crystal, space group, system, theory, remark, result
diamond cubic Si, -, "Pt_i, neutral point defects, number density 1·10²⁰ cm⁻³", r2SCAN + T-matrix and Boltzmann transport, "this method missed its lab check; rough, as an atom is too loosely held to be harmonic", 200 K lattice thermal conductivity 63.0 W/m·K; 400 K lattice thermal conductivity 43.4 W/m·K; 600 K lattice thermal conductivity 33.4 W/m·K
"H3PO4-mediated Si–N bond scission by water at the Si(NH2)2-NH unit of the Si(NH2)2NH(SiH2NH)2 ring (silicon nitride cluster model, aqueous phase)", -, "1 M etchant, 3 more waters treated explicitly, associative channel", r2SCAN-D4/SMD//B3LYP-D4, this method missed its lab check, G(TS4) − G(separated reactants) for H transfer at 25 °C -30.5 kJ mol⁻¹; Gibbs free energy change from the separated reactants to the fourth intermediate (an adduct) at 25 °C -38.8 kJ mol⁻¹; Gibbs energy change from the separated reactants to the fifth transition state (Si–N bond rupture) at 25 °C -27.3 kJ mol⁻¹; ΔG(separated reactants → product complex) at 25 °C -94.2 kJ mol⁻¹
Zr, P63/mmc, "N_i, ground-state configuration, N adjacent to 6 Zr", r²SCAN, -, lowest of the three local vibrational mode energies of N (host atoms fixed) 58 meV; energy quantum of the second-highest of the three localised nitrogen vibrations with the host held fixed 60 meV; highest N vibrational frequency ħω in the rigid-lattice approximation 60 meV
Ga2O3 (amorphous), -, "O atom (bonded to 3 Ga at 1.87 to 1.97 Å), quenched sample no. 3, free of defects", r²SCAN, such values missed their lab check; a learned potential made the glass, C_Q (e²qQ/h) of ¹⁷O 5.79 MHz; electric field gradient asymmetry parameter 0.86
gas-phase dissociation GaH2Et⁺ → GaHEt + H⁺, -, -, ωB97M-V//ωB97X-D3(BJ), not checked against measurements, dissociation energy (T = 0 K) 8.11 eV
3C-SiC, F-43m, "Na_C, defect charge +3, Na in a relaxed off-site position, scattering by free carriers excluded, 1e20 defects per cm³", PBEsol (partly with r2SCAN force constants) + T-matrix and Boltzmann transport, "the same calculation in r2SCAN missed its lab check on dopants that give free carriers; the defect's scattering is probably a little low; from a small supercell, whose images affect the defect strongly; rough, as a distortion around the defect is nearly unstable", 200 K lattice thermal conductivity 175 W/m·K; 400 K lattice thermal conductivity 126 W/m·K; 600 K lattice thermal conductivity 97.5 W/m·K
(201) PtSi surface, Pnma, "outer planes as cut: Si/Pt/Pt/Si at depths of 0.0/0.1/1.1/1.2 Å, axes: 5.7 × 3.6 × 6.0 Å", rev-vdW-DF2, not checked against measurements, surface energy per unit area 1.65 J/m²
ordered Sc0.125Al0.875N, Cm, "Cr_i, chemically ordered alloy", G0W0@r2SCAN + r2SCAN relaxation energies, a lower state may be missing; less sure for a partly filled d or f shell; the host's gap may be too narrow; not converged with the cell's size; not checked against measurements, (+1/0) charge transition level above the VBM 4.40 eV
amorphous Ga-Zn-O with Ga:Zn = 1:1, -, "Ga atom (neighbours O at 1.81, 1.81, 1.85 and 1.91 Å; nearest metal Ga at 2.96 Å; 4.61 Å from the defect) at an O vacancy (charge +1; the missing O was bonded to 1 Ga and 2 Zn; nearest metals Ga at 1.6 Å, Zn at 1.6 Å, Zn at 2.5 Å, Ga at 3.3 Å and Ga at 3.3 Å)", HSE06 on r2SCAN geometries, a learned potential made the glass; this form is never the stable one in HSE06, s-like net spin within the atom's PAW radius 0.003 electrons; l = 1 projected spin population in the atom's PAW augmentation sphere 0.005 electrons; d-orbital spin population in the atom's PAW sphere 0.002 electrons
Si2N2O, Cmc21, "C on N's site next to interstitial H, charge -1, spin 1/2, about C1 symmetry, nucleus: Si with 1 O at 1.64 Å, 2 N at 1.73 to 1.74 Å and 1 C at 1.77 Å, 2.21 Å from the atom with the most spin", r2SCAN on HSE06 geometries, this charge is never the stable one, Voronoi atomic spin population ρ 0.001 electrons
NaBa2O, Cmme, "crystal structure from r2SCAN, cell edges a, c, b in order of increasing length", r2SCAN + SOC + Boltzmann transport with a constant mean free path, "not checked against measurements; without dispersion, so weakly bound layers or chains may lie too far apart", "transverse orbital magnetoresistance ratio averaged over three axes for field times mean free path of 100 T nm 1.9 %; transverse orbital magnetoresistance ratio averaged over three axes for field times mean free path of 1000 T nm 47 %; orbital Δρ/ρ (B ∥ I, three-axis average, Bℓ = 100 T nm) 0.76 %; orbital Δρ/ρ (B ∥ I, three-axis average, Bℓ = 1000 T nm) 17 %"
gaseous TiF3(NMe2)⁻, -, "doublet, anion of: (dimethylamido)trifluorotitanium", ωB97X-D3(BJ), -, highest Hirshfeld atomic spin density on any F atom 0.03; Hirshfeld spin on the dimethylamide ligand 0.04